{"compound": "Rb2PdPtO4", "space_group": "Amm2", "system": "(010) surface, 7.3 Å film", "method": "r2SCAN", "average DOS within approximately ±0.2 eV of the Fermi level [states/eV per atom]": 0.734}
{"compound": "barium nickelate", "space_group": "P63mc", "system": "substitutional tantalum impurity at the nickel site (TaNi), 1 in 6", "method": "PBEsol", "substitutional energy [eV]": -6.09}
{"compound": "TaW5Au2", "space_group": "P-4m2", "method": "r2SCAN", "mass density [g/cm³]": 19.06, "mean NN distance [angstrom]": 2.604, "cell parameter a [angstrom]": 5.067, "unit-cell parameter c [angstrom]": 5.070, "mean nearest-neighbour (NN) distance of tungsten for a coordination number of 14 [angstrom]": 2.944, "mean nearest-neighbour (NN) distance of tantalum for a coordination number of 14 [angstrom]": 2.951}
{"compound": "AgNi2AsO6", "space_group": "R3", "system": "neutral As interstitial, 40-atom cell, from the pure elements", "method": "r2SCAN", "remark": "doubtful: two programs disagree under PBEsol", "formation energy [eV]": -1.50}